First-principles data

* Ga6Ge2SiS3 (space group Pna21): r²SCAN volumetric mass density 4.35 g/cm³, energy relative to competing phases 34 meV per atom, cohesion energy 3.55 eV atom⁻¹
* Lu2AgCuSe4 (space group Pmn21): r2SCAN+D4 volumetric mass density 7.51 g/cm³, energy relative to competing phases 32 meV per atom
* BiGaS2 (space group Fd-3m): r2SCAN+D4 volumetric mass density 6.09 g/cm³, energy relative to competing phases 300 meV per atom, DOS at EF 0.01 per eV per atom
* Tl2GeF6 (space group Fm-3m): r2SCAN+rVV10 volumetric mass density 6.66 g/cm³, energy relative to competing phases 14 meV per atom, cohesion energy 4.04 eV atom⁻¹
* Ba2CaSb2 (space group P-3m1): r2SCAN+rVV10 volumetric mass density 4.57 g/cm³, energy relative to competing phases 125 meV per atom, cohesion energy 3.62 eV atom⁻¹
* In3Bi2 (space group P-3m1): r2SCAN+rVV10 volumetric mass density 7.90 g/cm³, energy relative to competing phases 56 meV per atom, cohesion energy 2.58 eV atom⁻¹, DOS at EF 0.34 per eV per atom
* Ni3RhH4 (space group Pm-3m): r²SCAN volumetric mass density 8.67 g/cm³, cohesion energy 3.58 eV atom⁻¹, DOS at EF 0.61 per eV per atom
* Rh3Sn (space group Pm-3m): r²SCAN volumetric mass density 11.75 g/cm³, energy relative to competing phases 44 meV per atom, cohesion energy 5.14 eV atom⁻¹, DOS at EF 0.89 per eV per atom
* NbRh (space group P4/mmm): r²SCAN volumetric mass density 10.40 g/cm³, energy relative to competing phases -3 meV per atom, cohesion energy 6.39 eV atom⁻¹, DOS at EF 0.79 per eV per atom
* AuTe2Br (space group Cmcm): r2SCAN+rVV10 volumetric mass density 7.77 g/cm³, energy relative to competing phases -44 meV per atom, cohesion energy 2.80 eV atom⁻¹, DOS at EF 0.08 per eV per atom
* inverse Heusler Fe2RhGe: GGA-PBE volumetric mass density 9.26 g/cm³, energy relative to competing phases 70 meV per atom, cohesion energy 5.02 eV atom⁻¹, DOS at EF 0.41 per eV per atom
* NiPtInSb (space group P3m1): r²SCAN volumetric mass density 10.88 g/cm³, energy relative to competing phases 23 meV per atom, cohesion energy 4.24 eV atom⁻¹, DOS at EF 0.40 per eV per atom
* Sc2PdPt (space group Fm-3m): r²SCAN volumetric mass density 9.16 g/cm³, energy relative to competing phases -7 meV per atom, cohesion energy 5.59 eV atom⁻¹, DOS at EF 0.56 per eV per atom
* MnRuP (space group P-62m): r²SCAN volumetric mass density 7.75 g/cm³, energy relative to competing phases -148 meV per atom, cohesion energy 4.97 eV atom⁻¹, DOS at EF 0.27 per eV per atom
* Ba2CaLaSb2 (space group Immm): r2SCAN+rVV10 volumetric mass density 5.09 g/cm³, cohesion energy 3.82 eV atom⁻¹, DOS at EF 0.682 per eV per atom
* BaZn2Ge2O7 (space group Cmcm): r²SCAN volumetric mass density 4.81 g/cm³, energy relative to competing phases 11 meV per atom, cohesion energy 4.78 eV atom⁻¹